crystal & system & method & remark & result \\
\hline
free pair of neutral germanium and tantalum atoms & lowest-lying electronic state obtained & scalar-relativistic r2SCAN & - & highest occupied molecular orbital energy at a separation of 0.8 Å -4.78 eV; highest occupied molecular orbital energy at a separation of 0.9 Å -4.04 eV; highest occupied molecular orbital energy at a separation of 1 Å -4.60 eV; highest occupied molecular orbital energy at a separation of 1.1 Å -4.69 eV; highest occupied molecular orbital energy at a separation of 1.2 Å -4.77 eV; highest occupied molecular orbital energy at a separation of 1.3 Å -4.30 eV \\
the gas-phase dissociative ionization e⁻ + NiCl2 → NiCl + Cl⁺ + 2 e⁻ & - & ωB97M-V//ωB97X-D3(BJ) & not checked against measurements; an electronic state is unsure & reaction threshold energy from thermochemistry at 0 K 16.73 eV \\